Calculated properties

Q: What does HSE06 ΔSCF on r²SCAN+rVV10 geometries give for a surface Ge atom (bonded to Si and 2 Ge, and to Ru of the adsorbate; 0.4 Å below the adsorbate-free surface's top heavy atom) beside intact adsorbed RuCp2 on p(2×2) asymmetric-dimer phase of clean Si0.5Ge0.5(100) (coverage = 0.82/nm2) (remark: its lab check passed, but had no case like this; one random arrangement of the alloy; partly dissociated, with a bond stretched by over 18%; a 3p hole stands in for the 3d one)?
A: The core-level Ge 3d5/2 binding energy (from the vacuum level of the adsorbate-free surface, calibrated to one measured line) is 33.82 eV and the core-level Ge 3d5/2 binding-energy shift (relative to the substrate's own line) is -0.12 eV.

Q: What does hybrid DFT (HSE06) give for the Ti-N pair (Ti_{Hf}–N_{i}) in monoclinic HfO2 (spin-polarized, total moment 0 μB at charge state -1 and 1 μB at charge state -2, not the lowest-energy structure but a metastable one at charge state -2) (remark: one charge is never the lowest (negative U); one vibration describes it poorly; the host also self-traps holes; such barriers missed their lab check, and real ones can be far lower)?
A: The Marcus capture barrier (hole capture at charge -2) is 2.33 eV.

Q: What does r²SCAN-D4//ωB97X-D3(BJ) give for the gas-phase dissociation Zr(NMe2)3(O2CH) → Zr(NMe2)3 + O2CH (remark: not checked against measurements)?
A: The bond dissociation energy at 0 K is 5.34 eV.

Task: estimate the binary-encounter-Bethe (BEB) theory on G0W0 levels//ωB97X-D3(BJ) result for gaseous ZrEt (name: ethylzirconium) (remark: not checked against measurements; a ground state's spin is unsure).
Answer: electron-impact ionization rate coefficient (Maxwellian electrons, kT = 2 eV) 3.4e-15 m³/s, electron-impact ionization rate coefficient (Maxwellian electrons, kT = 3 eV) 1.3e-14 m³/s, electron-impact ionization rate coefficient (Maxwellian electrons, kT = 5 eV) 4.7e-14 m³/s and electron-impact ionization rate coefficient (Maxwellian electrons, kT = 10 eV) 1.5e-13 m³/s

Task: estimate the ωB97M-V//r²SCAN+rVV10 result for the reaction H(g) + H* → H2(g) (abstraction by a radical) at a surface Si atom on 2 × 1 H-covered (001) surface of cubic 3C-SiC (1.52 nm² simulation cell) (remark: not checked against measurements).
Answer: reaction energy (from the separated reactants to the separated products) -0.74 eV, reaction energy (from the separated reactants to the adsorbed products, before desorption) -0.78 eV and desorption energy of the gaseous product 0.04 eV

Task: estimate the DD-PBE0 on HSE06 geometries result for substitutional Sc on the Sn site (Sc_{Sn}) in cassiterite (O2Sn) (Q = 0, S = 1/2, point group ~Cs).
Answer: net spin on all the O atoms 1.02 electrons, net spin on all the Sc atoms -0.01 electrons and net spin on all the Sn atoms -0.01 electrons

Q: What does r²SCAN ΔSCF give for the Al-K pair (Al_{Si}–K_{i}) in quartz (O2Si) (#154) (charge 0, atom: Al with 4 O at 1.70 to 1.77 Å, part of the defect) (remark: such values missed their lab check, which had only other elements)?
A: The core-level Al 2p binding-energy shift (relative to Al on Si's site at charge -1) is 1.25 eV, the initial-state part of the Al 2p shift (relative to Al on Si's site at charge -1) is 1.26 eV and the final-state (screening) part of the Al 2p shift (relative to Al on Si's site at charge -1) is -0.01 eV.

Q: What does HISS give for interstitial oxygen in amorphous InGaZnO4 quenched at 3 K/ps (at a site where it rests at charge 0 as a peroxide ion, with O bonded to In at 2.19 Å, In at 2.22 Å, Zn at 2.26 Å, and O bonded to Ga at 2.10 Å, Zn at 2.11 Å) (remark: a learned potential made the glass; not checked against measurements, and a related check on crystals missed; a single hole may be bound too weakly; one site in one model)?
A: The transition level below conduction band (0/-1) is 1.48 eV.

Task: estimate the DFT (PBEsol) result for the band of the bend of CH bonded to two C and Ru (mixed with the C-C stretch of CH bonded to two C and Ru; the 3rd highest in wavenumber of 5 such; 3 modes per cell) at the reacting site after the step Si-H* + Ru(EtCp)(dmpd) → Si-Ru(EtCp)* + Hdmpd (dmpd = 2,4-dimethylpentadienyl) on dimerized Si(100) slab (2×1 reconstruction, one terminal H per dimer atom) (slab model with a cell area of 1.2 nm²) (remark: not checked against measurements; the product may have lower forms; rough, from few k-points).
Answer: infrared intensity (per cell, summed over both in-plane directions) 44 km/mol

Q: What does DFT (r2SCAN) give for a free-standing 0.77 nm diameter [10-10] nanowire of Re (#194) (15-atom repeat unit)?
A: The mean change in bond length on relaxing from the ideal cut is -3.1 % and the largest distance between nuclei across the wire is 6.6 Å.

Q: What does spin-polarized r²SCAN+rVV10 on geometries relaxed without spin give for a shorted capacitor of polar (Pca21) Hf0.5Zr0.5O2 (001) on Ti-ended TiN(111) and under Ir(111) (8 cation planes thick, ordered alloy, rock-salt TiN and fcc Ir strained to fit the film, abrupt single-domain model, polarization counted from cubic fluorite, at the top electrode) (remark: the same calculation in r2SCAN+rVV10 missed its lab check; the top electrode is strained by up to 6.9%; includes any change in the interface's bonding)?
A: The change in the electron barrier on polarization switching (pointing away from the electrode minus toward it) is -0.84 eV.

Task: estimate the PW6B95-D3(BJ)//ωB97X-D3(BJ) result for the gas-phase reaction between IrH(PF3)4 and SiH2 yielding the insertion product Ir(SiH3)(PF3)4 (remark: the same calculation in ωB97M-V missed its lab check on transition metals' reaction enthalpies).
Answer: reaction enthalpy at 298 K -272.1 kJ/mol

Q: What does DFT (PBEsol) give for one Rh adatom at the triangular-microfaceted B step of the Pt(111) surface (remark: the same calculation in r2SCAN+rVV10 missed its lab check on barriers; functionals disagree on its spin)?
A: The hopping barrier on the upper terrace is 0.257 eV, the hopping barrier along the step's foot is 0.579 eV, the barrier for descending the step by a hop, from its upper edge is 0.742 eV, the Ehrlich-Schwoebel barrier by a hop (descent saddle less terrace saddle) is 0.291 eV, the barrier for descending the step by exchange, from its upper edge is 0.573 eV and the Ehrlich-Schwoebel barrier by exchange (descent saddle less terrace saddle) is 0.122 eV.

Task: estimate the LAK on r²SCAN geometries result for an O atom (bonded to 1 In, 1 Ga and 1 Zn; 2.35 Å from the defect) at interstitial H (charge +1; as a hydroxyl; nearest metals Ga at 2.5 Å, Ga at 2.5 Å, Ga at 3.3 Å, Zn at 3.4 Å and Ga at 3.5 Å) in In-Ga-Zn oxide (amorphous, 1:3:2 metal atomic ratio) (remark: such values missed their lab check; a learned potential made the glass).
Answer: quadrupole coupling C_Q of ¹⁷O 4.20 MHz

Task: estimate the r²SCAN+rVV10 result for (001)-oriented polar orthorhombic Hf0.5Zr0.5O2 (space group Pca2_1) between short-circuited (111)-oriented iridium electrodes (8-cation-plane slab with ordered cations, fcc Ir epitaxially strained to the slab, atomically abrupt contacts, no domain walls, zero of polarization at cubic fluorite) (remark: the same calculation in HSE06 missed its lab check; the electrode is strained by up to 6.7%).
Answer: hole barrier (interface that the polarization points toward) 1.43 eV

Q: What does r²SCAN+rVV10 give for a neutral Al atom on In's site in clean InAs(001) beta2(2x4) (2.96 nm² simulation cell) (remark: this method missed its lab check)?
A: The segregation energy from the sixth atomic layer to the second atomic layer (a fourfold site) (negative if favourable) is 0.24 eV, the segregation energy from the sixth atomic layer to the second atomic layer (a threefold site) (negative if favourable) is 0.41 eV and the segregation energy from the sixth atomic layer to the fourth atomic layer (negative if favourable) is -0.01 eV.